Calculations on a neutral tin antisite on the indium site (site 2 of 7) in Ag3In7Sn2 in #156 (supercell size: 36 atoms, reference: pure elements) with HSE06 (remark: doubtful: it includes the strain energy of another functional's geometry) yield a formation energy of 0.2 eV.

With r²SCAN, we obtain for Pd2Co8Ni in #12 a mean distance from Pd to its 12 nearest neighbours of 2.604 Å.